DFT results

Crystal; Space group; Case; Functional; Remark; Result
hexagonal Ti2SnN; P63/mmc; -; HSE06; -; ΔEf -1.13 eV atom⁻¹
trigonal HfZr2S3Se3; P3m1; lattice parameters set to TiZr2S3Se3 values; MN12-SX; -; computed direct gap Eg,dir 2.134 eV
ZrWGe; P-62m; -; rev-vdW-DF2; -; computed band gap 0.00 eV
monoclinic Au4AgIn; C2/m; uniaxial strain ε = -1.6% along [001]; PET-OMAD-S (machine-learned potential); without LO-TO splitting; highest phonon wavenumber at q = 0 (without LO–TO splitting) 161 1/cm